DFT results

PBE0-D3(BJ) run on gaseous WCl5(SH) finished: shortest W-Cl distance (centre to ligand) = 2.269 Å, longest W-Cl distance (centre to ligand) = 2.306 Å, W-S distance (centre to ligand) = 2.365 Å, intrinsic atomic orbital charge on the central W = 1.28 e, Bader charge on the central W = 2.50 e